DFT results

bare CoSi2(111), ending in a Si-Co-Si trilayer, Cl atom (in Cl5W; bonded to W; Cl-W 2.37 Å) of reacted WCl6 (split into Cl5W (on Co and Si) and Cl (on Si)), coverage 0.91 per nm²
functional: r2SCAN ΔSCF on r2SCAN+rVV10 geometries
remark: its lab check passed, but had no case like this; other products may be lower; a charge-transfer final state, so the main line may lie higher
Cl 2p3/2 BE (vs. E_F, one-point calibration to experiment): 197.27 eV

clean (001) face of HfO2 in the monoclinic phase, Cl atom (bonded to Si, and to Hf of the surface) of intact adsorbed Si2Cl6, 0.95 nm⁻² coverage
functional: PBEsol ΔSCF on r2SCAN+rVV10 geometries
remark: its lab check passed, but had no case like this; the surface is metastable, as it has a lower form; at best metastable, as a reacted form is lower
Cl 2p3/2 binding energy (referenced to the vacuum level of the adsorbate-free surface, calibrated to one measured line): 205.18 eV

(101) surface of α-cristobalite SiO2 with OCH3 at a coverage of 4.9 nm⁻², Cl atom (bonded to C of the surface) of reacted AlCl3 (split into AlCl2 (on O) and CH3Cl (with CH3 from the slab, with no bond to the surface)), 0.61 nm⁻² coverage
functional: r2SCAN ΔSCF on r2SCAN+rVV10 geometries
remark: its lab check passed, but had no case like this; other products may be lower
Cl 2p3/2 binding energy (referenced to the vacuum level of the adsorbate-free surface, calibrated to one measured line): 204.35 eV

clean NiSi(010) slab (Miller indices referred to the Pnma cell with b shortest), Cl atom (bonded to Al, and to Ni of the surface) of intact adsorbed AlMeCl2, 0.89 nm⁻² coverage
functional: r2SCAN ΔSCF on r2SCAN+rVV10 geometries
remark: its lab check passed, but had no case like this; the thin slab distorts; the surface is metastable, as it has a lower form; at best metastable, as a reacted form is lower
Cl 2p3/2 BE (vs. E_F, one-point calibration to experiment): 198.95 eV